First-principles data

1. GaAs (F-43m) with F on 3.12% of the As sites (6.9×10²⁰ cm⁻³), periodic array of neutral dopants, at the undoped r2SCAN lattice, site symmetry mm2: r2SCAN (remark: not checked against measurements) mean bond distance between the fluorine atom and its first neighbours 2.529 Å, length of the shortest bond to fluorine 2.038 Å, maximum F–ligand bond length 3.020 Å, displacement of the F atom from its ideal lattice site 1.18 Å, ⟨d_NN⟩ of the replaced atom in the pure host 2.454 Å, calculated bandgap variation arising from impurity-induced lattice strain alone 0.066 eV